DFT results

1. Hf6CN3 (Pm), Zr_Hf defect (site 1 of 6), 8.33% Zr: RPBE density of states within about 0.4 eV of the Fermi level 0.443 states/eV per atom